compound  space group  system  functional  result
Na8TbPaMo8O32  I-4  -  r2SCAN meta-GGA  volume 15 Å³ per atom
Li4 Mn2 O10 Si3  C2/c  -  r2SCAN+U  net moment 0.0 μB per atom
Ir1 La3 Pt1(001) surface  C2/m  -  r2SCAN meta-GGA  surface energy 0.7 J/m²
Ga1 Zn2 Zr1  P4/mmm  -  r2SCAN meta-GGA  volume 16 Å³ per atom
As1 Sb3 Te6  P2<sub>1</sub>/m  interstitial Fe atom  the study of a defect (r2SCAN+rVV10, against HSE06's band edges)  defect's formation energy in mid-gap, under the growth that favours it 1.22 eV; interstitial's formation energy in mid-gap, from its element 0.75 eV
Al1 Ga14 Mn1 O24  P1  -  r2SCAN meta-GGA  energy of formation -2.2 eV per atom
Li1 O6 Sn2 V1  P2<sub>1</sub>/c  -  r2SCAN+U  density 5.35 g/cm³; energy above competing phases 149 meV/atom
Nb5Mo  P4/mmm  -  r2SCAN+rVV10  energy of formation 0.0 eV per atom